At the HSE06 on r2SCAN geometries level, an O atom (bonded to 2 In and 2 Zn; 2.73 Å from the defect) at an O vacancy holding two H (charge 0; as two H on metals; the missing O was bonded to 2 In and 2 Zn; nearest metals In at 2.1 Å, Zn at 2.2 Å, Zn at 2.4 Å, In at 2.8 Å and Zn at 3.0 Å) in amorphous ternary oxide containing indium and zinc in a mole ratio of 1 to 2 (remark: such values missed their lab check; a learned potential made the glass; includes a lasting rearrangement of the glass) shows a quadrupole coupling C_Q of ¹⁷O of 2.26 MHz.

According to HSE06 on r2SCAN geometries, an O atom (bonded to 3 In and 1 Ga; 2.94 Å from the defect) at an O vacancy (charge 0; the missing O was bonded to 2 In and 1 Ga; nearest metals In at 1.6 Å, Ga at 1.6 Å, In at 2.3 Å, In at 3.2 Å and Ga at 3.5 Å) in amorphous In-Ga oxide (In:Ga = 3:1) (remark: such values missed their lab check; a learned potential made the glass) has a quadrupole coupling C_Q of ¹⁷O of 2.78 MHz.

At the r²SCAN level, an O atom (bonded to 1 In and 3 Ga; 3.11 Å from the defect) at an O vacancy holding two H (charge +2; as one H on metal and a hydroxyl; the missing O was bonded to 3 Ga; nearest metals Ga at 1.8 Å, Ga at 2.3 Å, Ga at 2.7 Å, Ga at 3.0 Å and Ga at 3.0 Å) in amorphous ternary oxide containing indium and gallium in a mole ratio of 1 to 2 (remark: such values missed their lab check; a learned potential made the glass; the sign means little, as η is near 1) shows a quadrupole coupling C_Q of ¹⁷O of -3.20 MHz and a field-gradient asymmetry η of 0.96.

According to r²SCAN, an O atom (bonded to 2 In and 1 Ga; 3.13 Å from the defect) at interstitial H (charge -1; as a hydroxyl; nearest metals In at 2.6 Å, In at 2.6 Å, In at 2.6 Å, Ga at 2.8 Å and In at 2.9 Å) in amorphous ternary oxide containing indium and gallium in a mole ratio of 2 to 1 (remark: such values missed their lab check; a learned potential made the glass; it may ionize in a larger cell; metals trap two of the electrons, and in HSE06 such forms are almost never as stable as charge +1) has a quadrupole coupling C_Q of ¹⁷O of 4.69 MHz and a field-gradient asymmetry η of 0.61.

According to LAK on r2SCAN geometries, an O atom (bonded to 3 In and 1 Zn; 2.71 Å from the defect) at an O vacancy holding two H (charge +2; as one H on metal and a hydroxyl; the missing O was bonded to 2 In and 2 Zn; nearest metals Zn at 1.9 Å, In at 2.1 Å, Zn at 2.6 Å, In at 3.0 Å and In at 3.6 Å) in amorphous In-Zn oxide (In:Zn = 1:1) (remark: such values missed their lab check; a learned potential made the glass) has a quadrupole coupling C_Q of ¹⁷O of -1.25 MHz.

At the HSE06 on r2SCAN geometries level, an O atom (bonded to 3 Ga at 1.85 to 1.89 Å) in amorphous-phase Ga2O3 (defect-free, quenched sample 6) (remark: such values missed their lab check; a learned potential made the glass) shows a quadrupole coupling C_Q of ¹⁷O of 5.58 MHz.

At the HSE06 on r2SCAN geometries level, an O atom (bonded to 4 In at 2.10 to 2.29 Å) in amorphous ternary oxide containing indium and zinc in a mole ratio of 5 to 1 (defect-free, quenched sample 6) (remark: such values missed their lab check; a learned potential made the glass) shows a quadrupole coupling C_Q of ¹⁷O of 1.99 MHz.

At the LAK on r2SCAN geometries level, an O atom (bonded to 1 In and 2 Ga; 3.36 Å from the defect) at interstitial H (charge -1; as a hydroxyl; nearest metals Ga at 2.3 Å, Ga at 2.8 Å, Ga at 2.8 Å, Ga at 2.8 Å and Ga at 3.2 Å) in amorphous ternary oxide containing indium and gallium in a mole ratio of 1 to 5 (remark: such values missed their lab check; a learned potential made the glass; the structure isn't a minimum in HSE06; metals trap two of the electrons, and in HSE06 such forms are almost never as stable as charge +1) shows a quadrupole coupling C_Q of ¹⁷O of 4.26 MHz.